Formula, Symmetry, Theory, Result
D022 Al₃V, "I4/mmm, tetragonal", PET-OMAD-S (machine-learned potential), Voigt–Reuss–Hill shear modulus 91.28 GPa; VRH Young's modulus 216.8 GPa; ν_VRH 0.188; aggregate compressional wave velocity VP 7.899 km s⁻¹; S-wave velocity of the polycrystalline material 4.898 km s⁻¹; θD from the mean sound velocity 661.0 K
K2S, Fm-3m, PBEsol, Voigt–Reuss–Hill shear modulus 10.01 GPa; VRH Young's modulus 25.75 GPa; C11 36.03 GPa; C12 12.09 GPa; C44 8.88 GPa; highest zone-center phonon frequency of the computed cell 186.4 cm⁻¹